## the reaction Mo(CH2CHCH2)Cp(CO)2* → Mo(CH2CHCH2)(CO)2* + (Cp)* on Mo(110) precovered with 11.4 O per nm², 1.75 nm² cell
RPBE//rev-vdW-DF2 results
remark: the layer rearranges into a higher form than its reference, and a lower one may exist; the layer has a lower arrangement that the search missed; a lower path may have been missed; only an estimate, as no saddle converged; DFT didn't follow the whole path; the reactant is unbound in this method, so this means little
forward barrier Ea,fwd, referenced to the adsorbed reactant: 2.85 eV

## reaction Ru(EtCp)2* → Ru(cyclo[C(CH2CH2)CHCHCHCH])(EtCp)* + H* on Al/Ru-terminated RuAl(110)
rev-vdW-DF2 results
remark: this method missed its lab check
forward barrier Ea,fwd, referenced to the adsorbed reactant: 0.70 eV
transition-state level on the energy profile, with the gas-phase reactant as zero: -0.60 eV

## the reaction H2O* → OH* + H* on Ir(111) precovered with 1.9 (Cp) per nm², 1.61 nm² cell
rev-vdW-DF2 results
remark: this method missed its lab check on clean surfaces' barriers; the layer rearranges into a lower form than its reference; the layer has a lower arrangement that the search missed; counts from the reactant's rearranged layer; the top may be too high, as its layer is in a higher form than the reactant's
forward barrier Ea,fwd, referenced to the adsorbed reactant: 0.75 eV

## the reaction CH3CH2I* → C2H5* + I* on Rh(111) precovered with 1.3 hfac per nm², 1.57 nm² cell, hfac: hexafluoroacetylacetonate
RPBE//rev-vdW-DF2 results
remark: further bonds break past the saddle
forward barrier Ea,fwd, referenced to the adsorbed reactant: 0.29 eV
reverse activation barrier from the separately adsorbed products: 1.27 eV

## C2H5(a) → CH3CH(a) + H(a) on the Al-terminated (100) face of NiAl
rev-vdW-DF2 results
remark: this method missed its lab check
forward barrier Ea,fwd, referenced to the adsorbed reactant: 1.28 eV

## reaction chd* → cyclo[CH2CHCHCHCHCH]* + H* on Ru(0001) precovered with 2.5 acac per nm², 1.59 nm² cell, acac: acetylacetonate, chd: 1,3-cyclohexadiene
rev-vdW-DF2 results
remark: this method missed its lab check on clean surfaces' barriers
forward barrier Ea,fwd, referenced to the adsorbed reactant: 0.01 eV

## reaction Ni(CH3N(CH3)CH2CHN(CH3)CH3)Cl2* → NiCl2* + CH3N(CH3)CH2CHN(CH3)CH3* on Ni/Si-terminated NiSi(010) (axes b < a < c)
rev-vdW-DF2 results
remark: this method missed its lab check; further bonds break past the saddle
forward barrier Ea,fwd, referenced to the adsorbed reactant: 0.13 eV

## surface reaction CHNH_ads → CNH_ads + H_ads on single-crystal Pt(111)
optB88-vdW//rev-vdW-DF2 results
remark: the same calculation in rev-vdW-DF2 missed its lab check
forward barrier Ea,fwd, referenced to the adsorbed reactant: 1.11 eV

## reaction Co(iPr-dad)2* → Co(CH3CH(CH3)NCHCNCH(CH3)CH3)(iPr-dad)* + H* on Si-terminated CoSi2(111) precovered with 5.4 Cl per nm², 1.49 nm² cell, iPr-dad: 1,4-diisopropyl-1,4-diazabutadiene
RPBE//rev-vdW-DF2 results
remark: the barrier may be too high, as the path starts above the reactants' lowest state; the reactant is unbound in this method, so this means little
forward barrier Ea,fwd, referenced to the adsorbed reactant: 1.08 eV